When holes in SrLa2O4 (Fd-3m) is calculated with HSE06 with spin–orbit coupling, the S at carrier concentration 1e+18 cm⁻³ and T = 900 K is 888 uV/K, the S at carrier concentration 1e+19 cm⁻³ and T = 900 K is 689 uV/K, the S at carrier concentration 1e+20 cm⁻³ and T = 900 K is 491 uV/K and the S at carrier concentration 1e+21 cm⁻³ and T = 900 K is 293 uV/K.

When conduction-band electrons in ZnHfN2 (I-42d, tetragonal) is calculated with HSE06 with spin–orbit coupling, the S at carrier concentration 1e+18 cm⁻³ and T = 900 K is -577 uV/K, the S at carrier concentration 1e+19 cm⁻³ and T = 900 K is -380 uV/K, the S at carrier concentration 1e+20 cm⁻³ and T = 900 K is -194 uV/K and the S at carrier concentration 1e+21 cm⁻³ and T = 900 K is -75 uV/K.